Computed values

| compound | space group | case | functional | remark | result |
|---|---|---|---|---|---|
| rutile tin(IV) oxide | - | B_Sn, charge -1, B relaxed off the site, like an interstitial beside a vacancy | DFT-r2SCAN | - | closest B···O contact distance among O atoms adjacent to B or to its site before relaxation 1.41 Å; stretching constant k(B–O) for the nearest O among atoms neighboring B or its starting site 18.2 eV/Å²; length of each of the 2nd through 3rd shortest B–O contacts, counting neighbors of B and of its unrelaxed position 1.42 Å; B–O stretching force constant for the 2nd to 3rd nearest O atoms among the neighbors of B and of its initial site 16.1 eV/Å²; distance r(B–O) to the 4th–5th closest O (counting the neighbours of B and those of its starting position) 2.86 Å; longitudinal spring constant between boron and its 4th through 5th nearest oxygen atoms among the neighbors of its relaxed and initial positions -1.0 eV/Å² |
| wurtzite beryllium monoxide | - | B_Be, charge -1, B relaxed off the site | DFT-PBEsol | - | length of each of the 2 shortest B–O contacts, counting neighbors of B and of its unrelaxed position 1.53 Å; k_stretch(B–O) for the 2 nearest O neighbouring B or its starting site 10.4 eV/Å²; B–O distance for the 3rd nearest O atom among the neighbors of B and of its initial site 1.56 Å; B–O bond-stretching force constant (3rd closest O atom among the neighbours of B and of its original site) 6.5 eV/Å²; length of each of the 2 shortest B–Be contacts, counting neighbors of B and of its unrelaxed position 1.87 Å; k_stretch(B–Be) for the 2 nearest Be neighbouring B or its starting site 8.7 eV/Å² |
| monoclinic HfO2 | P21/c | B on Hf's site, charge -1, B relaxed off the site, like an interstitial beside a vacancy | DFT-r2SCAN | - | closest B···O contact distance among O atoms adjacent to B or to its site before relaxation 1.37 Å; stretching constant k(B–O) for the nearest O among atoms neighboring B or its starting site 25.0 eV/Å²; B–O distance for the 2nd nearest O atom among the neighbors of B and of its initial site 1.38 Å; B–O stretching force constant for the 2nd nearest O atom among the neighbors of B and of its initial site 22.1 eV/Å²; B–O distance for the 3rd nearest O atom among the neighbors of B and of its initial site 1.40 Å; B–O bond-stretching force constant (3rd closest O atom among the neighbours of B and of its original site) 19.1 eV/Å² |
| MgO (magnesium monoxide) | - | B_O, charge +3, B relaxed off the site, like an interstitial beside a vacancy | DFT-PBEsol | - | length of each of the 3 shortest B–O contacts, counting neighbors of B and of its unrelaxed position 1.51 Å; k_stretch(B–O) for the 3 nearest O neighbouring B or its starting site 8.9 eV/Å²; length of each of the 4 shortest B–Mg contacts, counting neighbors of B and of its unrelaxed position 2.14 Å; k_stretch(B–Mg) for the 4 nearest Mg neighbouring B or its starting site 8.4 eV/Å²; distance r(B–Mg) to the 5th–7th closest Mg (counting the neighbours of B and those of its starting position) 3.60 Å; longitudinal spring constant between boron and its 5th through 7th nearest magnesium atoms among the neighbors of its relaxed and initial positions 0.8 eV/Å² |
| cubic diindium trioxide | - | B_In, C2-symmetric In site, neutral, B relaxed off the site, like an interstitial beside a vacancy | DFT-PBEsol | - | B–O distance (5th nearest O among the neighbors of B and of its original site) 3.11 Å; radial force constant for the 5th shortest B–O contact (counting O atoms neighbouring B or its unrelaxed site) -0.6 eV/Å²; B–O distance (6th nearest O among the neighbors of B and of its original site) 3.37 Å; radial force constant for the 6th shortest B–O contact (counting O atoms neighbouring B or its unrelaxed site) -0.6 eV/Å² |
| rhombohedral zinc indium gallium oxide (ZnInGaO4) | R3m, #160 | B dopant on a Zn site, ordered model, q = +1 | DFT-PBEsol | its small supercell probably lowers the symmetry | separation between the boron atom and each of its 2 nearest oxygen atoms 1.55 Å; B–O bond-stretching stiffness for each of the 2 O atoms closest to B 3.5 eV/Å²; d(B–O) for the 3rd nearest O atom 1.55 Å; B–O stretching force constant for the 3rd nearest O atom 3.2 eV/Å²; distance between B and its 4th closest O neighbour 1.56 Å; B–O stretching force constant for the 4th nearest O atom 2.4 eV/Å² |